Crystal & Symmetry & Case & Theory & Electron affinity [eV] \\
\hline
CaO2 & C2/c & (110) surface, ending in CaO over 2 O, from the bulk band edges & HSE06 & 0.0 \\
Ag3FeF8 & P1 & (100) surface, ending in F over 3 F, from the bulk band edges & HSE06 & 8.8 \\